Calculations on CaZrAs₂O₈ (space group No. 12) with LDA yield a conduction-band effective mass of 0.80 m0.

With GGA-PBEsol, we obtain for Mg10SeSTe8 (space group C222) a conduction-band effective mass of 0.20 m0.

Calculations on Ba2CdBi2 (space group Cmc21) with HSEsol yield a conduction-band effective mass of 0.06 m0.

With r²SCAN, we obtain for barium palladium oxide (BaPdO₃) (space group No. 12) (remark: doubtful) a conduction-band effective mass of 1.16 m0.

Calculations on lithium lead manganese chloride (Li₂PbMnCl₆) (space group No. 148) with r2SCAN+rVV10 yield a conduction-band effective mass of 1.14 m0.

Calculations on GaB₂P₂Sb (space group No. 156) with GGA-PBEsol (remark: doubtful: the gap is so narrow that the bands may be inverted) yield a conduction-band effective mass of 0.32 m0.

With r²SCAN, we obtain for barium gallium aluminum selenide (BaGaAlSe₄) (space group No. 125) a conduction-band effective mass of 0.34 m0.

With r2SCAN+D3(BJ), we obtain for SrYCuS3 (space group P21/m) (remark: doubtful) a conduction-band effective mass of 0.54 m0.